DFT results

| formula | space group | theory | remark | result |
|---|---|---|---|---|
| cubic potassium manganese trichloride | No. 221 | r2SCAN+U | - | theoretical smallest direct band-gap energy E$_g$,dir 4.85 eV |
| SnIrS3 | P21/m | r2SCAN+rVV10 | - | Sn 5s electron count per atom (filled states) 1.6; band center ε_5s − E$_F$ of occupied Sn states -6.54 eV; Sn 5p electron count per atom (filled states) 1.9; Ir 5d electron count per atom (filled states) 7.6; band center ε_5d − E$_F$ of occupied Ir states -3.07 eV; S 3p electron count per atom (filled states) 4.4 |
| tetragonal HfTa$_2$Ga$_4$ | No. 139 | r2SCAN meta-GGA | - | formation enthalpy -0.36 eV/atom |
| orthorhombic Ca$_5$TiN$_4$F$_2$ | No. 38 | r2SCAN shifted to the HSE06 gap | - | photon energy hν at the 1 per micron onset of direct absorption 3.32 eV; theoretical excess of the optical onset over the energy gap 0.46 eV; photon energy hν at the 10 per micron onset of direct absorption 3.97 eV; absorption coefficient at 589 nm from direct transitions 0.00 per μm; η$_{max}$ of an ideal 0.5 μm thick solar cell (direct transitions only) 2.2 % |
| monoclinic Ba$_3$RhCu | No. 11 | r2SCAN meta-GGA | - | formation enthalpy -0.11 eV/atom |
| monoclinic Ti$_2$TeSe$_3$ | No. 6 | r2SCAN+rVV10 | metallic, and in good metals electrons carry most of the heat | Pugh's ratio B/G 1.50; speed of sound (longitudinal) 3.40 km/s; transverse wave speed c$_T$ 2.02 km/s; average speed of sound 2.24 km/s; T$_{Debye}$ 232 K; κ$_{ph}$,min 0.50 W/m·K |
| monoclinic Sc$_2$Zr | No. 12 | r2SCAN meta-GGA | - | Sc 3d electron count per atom (filled states) 1.8; band center ε_3d − E$_F$ of occupied Sc states -0.96 eV; Zr 4d electron count per atom (filled states) 3.2; band center ε_4d − E$_F$ of occupied Zr states -1.06 eV |
| monoclinic K$_3$ZrSe$_3$ | No. 12 | r2SCAN+rVV10 | - | hole effective mass at 2° from the c axis 1.8 m_e; effective hole mass along a direction tilted 2° from the normal to the b–c plane 2.7 m_e |
| K3WS4 | Pnma | r2SCAN+rVV10 | - | theoretical smallest direct band-gap energy E$_g$,dir 0.16 eV; theoretical band gap with SOC 0.15 eV |
| orthorhombic YAg$_2$ | No. 74 | r2SCAN meta-GGA | - | Y 4d electron count per atom (filled states) 2.1; band center ε_4d − E$_F$ of occupied Y states -2.08 eV; Ag 4d electron count per atom (filled states) 9.8; band center ε_4d − E$_F$ of occupied Ag states -5.16 eV |
| monoclinic Mg$_3$ZnIn | No. 12 | r2SCAN meta-GGA | - | mean Bader atomic volume of magnesium 8.6 Å3; mean Bader atomic volume of zinc 36.9 Å3; mean Bader atomic volume of indium 40.7 Å3 |
| rhombohedral BaBi$_2$Al$_2$O$_7$ | No. 155 | r2SCAN meta-GGA | - | mean atomic volume 17.7 A^3/atom |
| cubic Rb$_2$CrI$_6$ | No. 225 | r2SCAN+U+rVV10 | - | formation enthalpy -0.98 eV/atom |
| tetragonal ZrTiAl$_2$ | No. 123 | r2SCAN meta-GGA | - | Ti NQCC (absolute value) 10.8 MHz; position of the highest-frequency peak in the titanium NQR spectrum 2.26 MHz; V$_{zz}$ at the Al nucleus -2.75 ×10²¹ V/m²; asymmetry parameter of the electric field gradient at Al 0.19; Al NQCC (absolute value) 9.76 MHz; position of the highest-frequency peak in the aluminum NQR spectrum 2.91 MHz |
| orthorhombic BaGd$_2$ZnO$_5$ | No. 62 | r2SCAN meta-GGA | - | Ba 5p electron count per atom (filled states) 5.9; centre of gravity of the occupied Ba 5p states with respect to the top of the valence band -11.50 eV; Gd 5d electron count per atom (filled states) 1.3; centre of gravity of the occupied Gd 5d states with respect to the top of the valence band -2.78 eV; Gd 4f electron count per atom (filled states) 7.1; centre of gravity of the occupied Gd 4f states with respect to the top of the valence band -2.56 eV |
| orthorhombic cobalt(II) carbonate | No. 63 | r2SCAN+U | - | DOS effective mass m$_d$* of the conduction band 18 m_e; electron effective density of states (Nc) at room temperature 1.9e+21 per cm³; E(next same-spin CB) − E(lowest CB) 0.43 eV; hole effective mass m$_p$* 8.3 m_e; effective hole mass for density of states calculations 15 m_e; 300 K effective density of valence-band states N$_V$ 1.5e+21 per cm³ |
| orthorhombic FrLi$_2$Cl$_3$ | No. 60 | r2SCAN+rVV10 | - | V$_{zz}$ at the Fr nucleus -2.50 ×10²¹ V/m²; asymmetry parameter of the electric field gradient at Fr 0.76; V$_{zz}$ at the Li nucleus 0.044 ×10²¹ V/m²; asymmetry parameter of the electric field gradient at Li 0.20; Li NQCC (absolute value) 0.042 MHz; position of the highest-frequency peak in the lithium NQR spectrum 0.021 MHz |
| orthorhombic FeRh$_5$Al$_6$ | No. 71 | r2SCAN meta-GGA | - | mean Bader effective charge Q$_B$ of Fe -1.43 e; mean Bader effective charge Q$_B$ of Rh -2.20 e; mean Bader effective charge Q$_B$ of Al 2.07 e |
| MgRu5Al6 | Immm | r2SCAN meta-GGA | - | V$_{zz}$ at the Mg nucleus 1.30 ×10²¹ V/m²; asymmetry parameter of the electric field gradient at Mg 0.82; Mg NQCC (absolute value) 6.24 MHz; position of the highest-frequency peak in the magnesium NQR spectrum 1.70 MHz |
| hexagonal TaMoSe$_2$S$_2$ | No. 187 | r2SCAN+rVV10 | - | CIELAB lightness L* 67; colour parameter a* -3; yellowness (b*) -5; chroma C* 6 |
| triclinic C$_{12}$H$_{12}$N$_2$O$_5$S | No. 2 | r2SCAN+rVV10 | - | formation enthalpy -0.36 eV/atom |
| trigonal MnTiCl$_6$ | No. 162 | r2SCAN+U+rVV10 | - | net magnetic moment μ 0.00 μ_B/atom |
| C13H16O3 | P21 | r2SCAN+rVV10 | - | E_above_hull 145 meV per atom; E$_{coh}$ 4.82 eV/atom; mass per unit volume 1.35 g/cc |
| triclinic Ni$_7$Rh$_2$Cu | No. 2 | r2SCAN meta-GGA | - | mean Bader effective charge Q$_B$ of Ni 0.07 e; mean Bader effective charge Q$_B$ of Rh -0.30 e; mean Bader effective charge Q$_B$ of Cu 0.09 e |